DFT results

Crystal & Space group & Case & Functional & Remark & Result \\
\hline
In-Ga-Zn oxide (amorphous, 3:1:1 metal atomic ratio) & - & O atom (bonded to 4 In at 2.09 to 2.40 Å), pristine, quenched model 4 & HSE06 on r2SCAN geometries & such values missed their lab check; a learned potential made the glass & ¹⁷O quadrupolar coupling constant C_Q 2.67 MHz \\
gaseous Ir(EtCp)(C2H4) & - & name: (ethylcyclopentadienyl)(ethylene)iridium & binary-encounter-Bethe (BEB) theory on Hartree-Fock orbitals with an ωB97M-V threshold & not checked against measurements; Hartree-Fock's electronic state may differ from DFT's & total electron impact ionisation cross-section at 50 eV 26.2 Å²; total electron impact ionisation cross-section at 70 eV 27.6 Å²; total electron impact ionisation cross-section at 100 eV 26.8 Å²; total electron impact ionisation cross-section at 200 eV 21.3 Å²; total electron impact ionisation cross-section at 500 eV 12.5 Å²; total electron impact ionisation cross-section at 1000 eV 7.57 Å² \\
cobalt (Co) & Fm$\bar{3}$m, no. 225 & free-standing 1.73 nm thick (100) film, 10 ML, T = 300 K, I ∥ [011], atomic-sphere projection & PBEsol & - & ballistic conductance projected onto layer 1 from the top, normalized to the total 10.8 %; ballistic conductance projected onto layer 2 from the top, normalized to the total 9.5 %; ballistic conductance projected onto layer 3 from the top, normalized to the total 9.8 %; ballistic conductance projected onto layer 4 from the top, normalized to the total 9.8 %; ballistic conductance projected onto layer 5 from the top, normalized to the total 10.1 % \\
β-phase Ga$_{2}$O$_{3}$(010) surface after hydroxylation, with areal densities of 5.8 nm⁻² for terminal OH and 5.8 nm⁻² for bridging OH & - & reaction OH* + CF3COOH → O2CCF3* + H2O (surface group's replacement), surface supercell of 1.37 nm² & r2SCAN+rVV10 & not checked against measurements & energy of adsorption before reaction, with negative values for bound states -1.09 eV; overall reaction energy, from separated reactants to separated products -0.57 eV; energy of reaction from isolated reactants to isolated products, at the best site identified -0.67 eV; E(adsorbed products) − E(separated reactants), before desorption -1.49 eV; desorption energy of the gas-phase product 0.91 eV \\
Si$_{0.5}$Ge$_{0.5}$(100)-2×1 with 1 ML of H (one on every dimer atom) & - & C atom (in CH3; bonded to 3 H, and to Si of the surface) of reacted AlMe3 (split into C2H6Al (on Ge) and CH3 (on Si)), coverage 0.82 × 10¹⁴ cm⁻² & r2SCAN on r2SCAN+rVV10 geometries & one random arrangement of the alloy; other products may be lower & Q$_{Bader}$ of C (ground state) -0.73 e; q$_{Bader}$(C) with the core hole (hole charge included) -1.43 e; ΔN$_{Bader}$ of the adsorbate (core-hole state minus ground state, overestimates charge transfer) 0.28 \\
aluminum-doped HfO$_{2}$ in the polar Pca2_1 phase, Al on 6.25% of cation sites with compensating V_O on 1.56% of O sites & - & coherently strained (001) film, -2% biaxial, disorder represented by one Hf$_{30}$Al$_{2}$O$_{63}$ quasirandom cell, single ferroelectric domain, 1-axis long, 3-axis parallel to the fluorite-referenced polarization & r2SCAN & not checked against measurements & elastic constant C$_{44}$ 75 GPa; elastic constant C$_{55}$ 75 GPa; elastic constant C$_{66}$ 122 GPa \\
gaseous CoS2 & - & name: cobalt disulfide & ωB97X-D3(BJ) & a ground state's spin is unsure & centre-to-ligand Co–S distance 2.133 Å; angle subtended at Co by two S atoms 180 ° \\
α-cristobalite SiO2(101) with 4.9 single silanols per nm² & - & reaction O-H* + TaCl5 → O-TaCl4* + HCl (first ligand exchange), 1.63 nm² cell & HSE06-D3(BJ)//r2SCAN+rVV10 & r2SCAN+rVV10 missed its lab check on barriers & activation barrier from the adsorbed state 0.46 eV; relative energy of the transition state (zero = separated reactants) -0.75 eV; reverse barrier height with respect to an intermediate 0.53 eV; max(E$_{j}$ − E$_{i}$) over all states i and later states j of the reaction path, including the desorbed state 0.56 eV \\
pristine p(2×2)-reconstructed Si(100) with buckled dimers & - & C atom (bonded to 3 H and Pt; C-Pt 2.03 Å; one of 2 alike) of intact adsorbed Pt(MeCp)Me3, coverage 0.85 × 10¹⁴ cm⁻² & HSE06 ΔSCF on r2SCAN+rVV10 geometries & its lab check passed, but had no case like this; partly dissociated, with a bond stretched by over 18%; at best metastable, as a reacted form is lower; less sure, as electrons probably drifted into a level that the hole pulls down & C 1s core-level binding energy (CLBE, from the surface's pre-adsorption vacuum level, aligned to one measured peak) 289.46 eV \\
adsorbate-free Ir(111) & - & C atom (bonded to 2 H and O, and to Ir of the surface) of intact adsorbed HCHO, coverage 0.98 × 10¹⁴ cm⁻² & r2SCAN on r2SCAN+rVV10 geometries & at best metastable, as a reacted form is lower & Q$_{Bader}$ of C (ground state) 0.32 e; q$_{Bader}$(C) with the core hole (hole charge included) -0.54 e; ΔN$_{Bader}$ of the adsorbate (core-hole state minus ground state, overestimates charge transfer) 0.81 \\
In-Ga-Zn oxide (amorphous, 1:3:6 metal atomic ratio) & - & H atom (neighbours In at 1.73 Å (which has 4 O), Zn at 2.00 Å (4 O); nearest O at 2.29 and 2.77 Å) at an O vacancy holding one H (charge -1; as H on metal; the missing O was bonded to 1 In and 2 Zn; nearest metals Zn at 1.8 Å, In at 2.1 Å, Zn at 2.8 Å, Zn at 2.8 Å and Zn at 3.0 Å) & r2SCAN & such values missed their lab check, which had only other elements; a learned potential made the glass; it may ionize in a larger cell; metals trap two of the electrons, and in HSE06 such forms are almost never as stable as charge +1 & quadrupolar coupling C_Q(²H) 0.058 MHz; asymmetry parameter of the nuclear quadrupole interaction 0.18 \\
monoclinic (P21/c) Hf0.5Zr0.5O2 with Mg on 3.12% of the cation sites and compensating vacancies on 1.56% of the O sites & - & clamped to the polar phase's (001) plane at -1% biaxial strain, in its own lowest orientation, one quasi-random Zr16Hf15MgO63 cell & r2SCAN+rVV10 & - & Z*(Mg), mean 2.26 e; Z*(Hf), mean 5.15 e; Z*(Zr), mean 5.23 e; Z*(O), mean -2.59 e \\